Computed values

We ran HSE06-D3(BJ)//r2SCAN+rVV10 with a ωB97M-V cluster correction on the etch step (*N)2(*NH)Ge(NH2) + HF(g) + H2O(g) → (*N)2(*NH)GeF + H2O(g) + NH3(g) (HF replacing NH2, with H2O as the proton's relay; Ge in place of the reacting Si atom) on (0001) surface of β-Si3N4 terminated by NH2 (6.0 nm⁻²) and NH (6.0 nm⁻²) (1.50 nm² cell) (remark: r2SCAN+rVV10 missed its lab check on barriers) and found that its Ea (from the adsorbed state) is 0.95 eV.

We ran r2SCAN+rVV10 on the etch step (*Ge)SiHCl2 + H2O(g) → *GeH + SiHCl2(OH)(g) (H2O breaking the last Si-Ge back bond) on Ge(111), with one H on each top Ge atom (1.25 nm² cell) (remark: this method missed its lab check on barriers) and found that its Ea (from the adsorbed state) is 1.27 eV, its E(TS) − E(separated reactants) is 1.06 eV, its reverse activation barrier with respect to the adsorbed final state is 1.91 eV and its max(E_later − E_earlier) over all pairs of states on the reaction pathway, desorption included is 1.27 eV.

We ran r2SCAN+rVV10 on the etch step (*Si)2(*SiI)SiI + I(g) → Si-I-Si, with the radical bridging the two atoms whose bond has parted (I• breaking the Si-Si back bond) on Si(100)-(2×1), with one I on each dimer atom (1.18 nm² cell) (remark: this method missed its lab check on barriers; a higher saddle may lie on the way; a lower path may exist; includes the strain of a crowded layer; its electronic state is in doubt; semilocal DFT tends to lower or remove radicals' barriers; the saddle may be that of another motion) and found that its Ea from the adsorbed state is 1.54 eV, its reverse barrier from an intermediate is 0.12 eV and its highest overall barrier between any state and a later state on the energy profile is 1.54 eV.

We ran rev-vdW-DF2//r2SCAN+rVV10 on the reaction O-H* + O-Ga(NMe2)2* → (O)2Ga(NMe2)* + HNMe2 (later ligand exchange; following O-H* + Ga(NMe2)3 → O-Ga(NMe2)2* + HNMe2; the grafted Ga is bonded to one O and one OH of the surface) on amorphous SiO2 with 4.1 OH per nm² (1.45 nm² cell) (remark: r2SCAN+rVV10 missed its lab check on barriers; one patch of a glass that a learned potential made; the starting surface has a lower form) and found that its activation energy measured from the first image of the path is 0.00 eV and its reverse activation barrier Ea,r with respect to the adsorbed products is 0.10 eV.